Calculated properties

When Zn substituting for Pt in PtTe2 (space group P-3m1) (1 in 9) is calculated with PBEsol, the DOS near EF (about ±0.4 eV) is 0.407 states/eV per atom.

When the (110) surface of Y3Ru2Zn (space group P4/mmm, no. 123) (4.8 Å film) is calculated with HSEsol (remark: doubtful), the DOS near EF (about ±0.2 eV) is 0.604 states/eV per atom.

We ran MACE-MPA-0 (machine-learned potential) on V4MoPt5 (space group P4/mmm, no. 123) and found that its formation energy from the elements is -0.5 eV per atom.

When Mn3Ge (space group Fm-3m) is calculated with r²SCAN (remark: doubtful: the cells may be in different spin or electronic states, so their differences needn't come from the stated change), the unit-cell parameter a is 5.909 Å, the mass density is 7.643 g/cm3, the mean distance to the closest neighbouring atom is 2.559 Å and the average distance from Ge to its 8 nearest neighbors is 2.559 Å.

When Ba3As2O2Se6 (space group P-3m1, no. 164) is calculated with r²SCAN, the formation energy from the elements is -1.5 eV per atom.

When Hf2NbB6 (space group P6/mmm, no. 191) is calculated with r²SCAN, the bulk modulus K is 273 GPa.

When the (110) surface of B2 RhZn (10.5 Å film) is calculated with PBEsol, the theoretical band gap Eg is 0.0 eV.

We ran r²SCAN on Li replacing Pd (Li_{Pd}) in La2PdAgSb4 (space group P-4m2, no. 115) (1 in 4) and found that its DOS near EF (about ±0.4 eV) is 0.446 states/eV per atom.

We ran HSE06 on the (110) surface of Ti8Ta (space group I4/mmm, no. 139) (12.2 Å film) and found that its theoretical band gap Eg is 0.0 eV.

When Ti4ZnGeC2 (space group P-6m2, no. 187) is calculated with PBEsol (remark: without LO-TO splitting), the ω_max(Γ) is 655 1/cm.

We ran r²SCAN on Pt substituting for Pd in VPd12 (space group Im-3) (4.17% Pt) and found that its unit-cell parameter a is 7.339 Å, its mean distance between the dopant and its 11 nearest neighbours is 2.735 Å and its change in cell volume per atom is 0.047 %.

When Pb replacing Ga (Pb_{Ga}) (site 1 of 3) in InGa3TeS3 (space group P3m1, no. 156) (1 in 12) is calculated with HSE06+D3(BJ), the theoretical maximum bandgap in the neighbourhood of the Fermi energy is 0.600 eV and the theoretical energy of the lowest unoccupied state relative to the highest occupied state is 0.000 eV.

When MgAlGaSe2Te2 (space group C2, no. 5) is calculated with LDA, the formation energy from the elements is -0.7 eV per atom.

When a neutral Ru-on-Ni antisite (Ru_{Ni}) in RuNi4Al5 (space group P4/m, no. 83) (30-atom cell, from the pure elements) is calculated with HSE06 (remark: doubtful: it includes the strain energy of another functional's geometry), the defect formation enthalpy ΔHf is -0.5 eV.

We ran LDA on the (11-20) surface of NaCd4As3 (space group R-3m) (11.1 Å film) and found that its electron work function is 4.6 eV.

When Pb replacing Ti (Pb_{Ti}) in hexagonal titanium diboride (5.56% Pb) is calculated with PBEsol, the DOS near EF (about ±0.4 eV) is 0.174 states/eV per atom.

We ran HSE06 on Pt5Ni4Cu (space group P4/mmm, no. 123) (remark: doubtful: it includes the strain energy of another functional's geometry) and found that its formation energy from the elements is -0.3 eV per atom.

When the (10-10) surface of U4ReOsAl6 (space group P-3m1, no. 164) (13.6 Å film) is calculated with rVV10 (remark: doubtful: the cells may differ in a second way, such as a distortion that only some of them made, so their differences needn't come from the stated change), the net spin moment is 0.2 Bohr magnetons per atom.

When PdCuAsO (space group P4/nmm, no. 129) is calculated with PBEsol, the formation energy from the elements is -0.3 eV per atom.

We ran SevenNet-0 (machine-learned potential) on a neutral missing Co atom (v_{Co}) in D019 Co3Pt (space group P63/mmc, no. 194) (24-atom cell, Pt-rich) and found that its defect formation enthalpy ΔHf is 0.9 eV.

We ran SevenNet-0 (machine-learned potential) on Ba replacing Sr (Ba_{Sr}) (8-fold site) in Sr3PdP4 (space group Immm, no. 71) (1 in 12) and found that its energy of substitution is 0.1 eV.

When the (100) surface of KPrTe4 (space group P4/nbm, no. 125) (10.2 Å film) is calculated with GAM, the electron work function is 4.4 eV.

We ran PBEsol on a neutral In-on-Hf antisite (In_{Hf}) in Hf6InN (space group R-3, no. 148) (32-atom cell) and found that its DOS near EF (about ±0.4 eV) is 0.812 states/eV per atom.

When the (010) surface of Sc2InN3 (space group Pmmn, no. 59) (4.5 Å film) is calculated with r2SCAN+SOC (remark: doubtful: it includes the strain energy of another functional's geometry), the surface energy γ is 1.1 J m-2.

We ran r²SCAN on the (010) surface of ZrTi2Nb6 (space group C2/m, no. 12) (9.2 Å film) and found that its electron work function is 4.4 eV.

When La4PdPSeS (space group P2/m, no. 10) is calculated with HSE06, the speed of sound (longitudinal, polycrystalline) is 4.413 km s⁻¹, the transverse sound velocity vt of the polycrystalline aggregate is 2.380 km s⁻¹ and the θD^el is 262.5 K.

We ran r²SCAN on AgCuZn2 (space group I-4m2, no. 119) and found that its unit-cell parameter a is 3.724 Å and its length of lattice vector c is 8.112 Å.

When the (100) surface of ScIn3AlN5 (space group Imm2, no. 44) (6.9 Å film) is calculated with vdW-DF3-opt1 (remark: doubtful: it includes the strain energy of another functional's geometry), the surface energy γ is 1.6 J m-2.

When the (10-10) surface of Ca3Mg3In2 (space group P-62m, no. 189) (13.9 Å film) is calculated with PBEsol, the surface energy γ is 0.9 J m-2.

We ran TM on the (11-20) surface of BaAu6Ge (space group R-3m, no. 166) (10.2 Å film) and found that its DOS near EF (about ±0.2 eV) is 0.289 states/eV per atom.

We ran PBEsol on a neutral Ar interstitial in LaRhGa6 (space group P4/mmm) (32-atom cell) and found that its DOS near EF (about ±0.4 eV) is 0.326 states/eV per atom.

We ran r²SCAN on S replacing O (S_{O}) (site 3 of 3) in Ca2Al2O5 (dicalcium aluminate) (space group Ima2, no. 46) (1 in 20) and found that its energy of substitution is 3.6 eV.